{"formula": "Ba₅In", "sg": "P4/mmm, No. 123", "case": "-1.2% biaxial strain in the (100) plane", "xc": "r²SCAN", "remark": "without LO-TO splitting", "highest optical phonon frequency at Γ [cm⁻¹]": 86}